Computed values

Q: What does r2SCAN shifted to the HSE06 gap give for cubic V₂TiO₇ in Pa3̄?
A: The RI (long-wavelength limit) is 2.13, the high-frequency dielectric constant is 4.54, the refractive index n (λ = 589 nm) is 2.25, the Abbe coefficient is 13, the direct optical absorption onset E_onset at 1 μm⁻¹ is 3.60 eV and the calculated absorption edge offset above Eg is 0.17 eV.

Q: What does r²SCAN give for tetragonal Al₄RhBaSi₂ in P4/mmm (remark: metallic, and in good metals electrons carry most of the heat)?
A: The electronic thermal conductivity from the Wiedemann–Franz law at room temperature is 25 W/m·K, the Pugh's ratio B/G is 1.63, the speed of longitudinal sound waves is 6.14 km/s, the shear-wave speed cs is 3.57 km/s, the Debye sound velocity vD is 3.96 km/s, the Debye temperature θD is 441 K and the κL,min is 1.0 W/m·K.